Simulation summary

Q: What does r2SCAN+rVV10 give for H2 adsorbed on a full inhibitor layer of 1,2,4-triazole (bound by triazole + NH2* → C2H2N3* + NH3; 3.4 per nm²) on amorphous Si3N4 with surface densities of 4.3 NH2 and 4.3 NH per nm² (1.16 nm² cell) (remark: one patch of a glass that a learned potential made; the slab has a lower form)?
A: The shortest H–Si distance between the molecule and the surface (H in the molecule, Si in the surface) is 3.00 Å and the net Bader charge of the adsorbed molecule is 0.00 e.

Q: What does r2SCAN+rVV10 give for dicarbonyl(cyclopentadienyl)(ethyl)ruthenium adsorbed on a full inhibitor layer of (dimethylamino)trimethylsilane (bound by SiMe3(NMe2) + H* → SiC3H9* + C2H7N; 0.7 per nm²) on methylated a-SiO2 (SiOCH model) with 2.8 Si-CH3 and 1.4 OH per nm² (1.45 nm² cell) (remark: one patch of a glass that a learned potential made; the slab may have a lower form)?
A: The shortest H–Si distance between the molecule and the surface (H in the molecule, Si in the surface) is 2.98 Å, the Ru height of the precursor above the pristine layer's top heavy atom is 0.5 Å and the net Bader charge of the adsorbed molecule is 0.01 e.

Q: What does r2SCAN+rVV10 give for (1-ethyl-1,4-cyclohexadiene)(ethylbenzene)ruthenium adsorbed on Si(100)-2×1:H, with a single H on every dimer atom (1.18 nm² cell)?
A: The shortest H–Si distance between the molecule and the surface (H in the molecule, Si in the surface) is 3.03 Å.